Computed values

When trigonal nickel platinum oxide Ni3PtO8 in P-3m1, #164 is calculated with RPA@r2SCAN, the energy of mixing from NiO2 and PtO2 in the P-3m1 structure is 28.51 meV/atom.